1. BaSiN2 (I-42d), +2.4% (110) biaxial strain: PET-OMat-S (machine-learned potential) lowest q = 0 optical phonon frequency ν_opt (minus sign if imaginary) 62.42 cm⁻¹